DFT results

bare Ru(0001), reaction SiH3* → SiH2* + H* (further dissociation; following SiH4 → SiH3* + H*; the grafted Si is bonded to three Ru of the surface), 1.01 nm² cell
functional: r2SCAN+rVV10
remark: other bonds change too
zero-point contribution to the forward activation energy, from the start of the path: -0.04 eV

Ge(100)-(2×1)-H phase with all dimers doubly occupied as H–Ge–Ge–H, band of the symmetric C-H stretch of CH3 bonded to N (the lower in wavenumber of 2 such; 2 modes per cell) at the reacting site after the step Ge-H* + Hf(NEtMe)4 → Ge-Hf(NEtMe)3* + HNEtMe, computational cell 1.3 nm² in area
functional: DFT (PBEsol)
remark: the product may have lower forms
intensity-weighted mean harmonic frequency: 2825 cm-1